{"formula": "antiparallel bilayer of H-WTe2 on GaS in AbbA AcA stacking", "case": "site order bottom to top, uppercase = anion, coherently strained layers", "xc": "r2SCAN+rVV10", "remark": "not checked against measurements", "stacking energy relative to AbbA BaB [meV per unit cell]": 71.26, "interlayer distance between facing atomic planes [angstrom]": 4.030, "potential step (top vacuum minus bottom vacuum) [mV]": -14.3}